DFT results

* diamond cubic silicon in Fd3̄m, substitutional cadmium impurity (Cd_Si), charge -1, spin 1/2, about Cs symmetry, nucleus: Si with 3 Si at 2.32 to 2.33 Å and 1 Cd at 2.61 Å, with the most spin: r2SCAN on HSE06 geometries (remark: sensitive to the k-mesh) net spin within the atom's Voronoi cell 0.316 electrons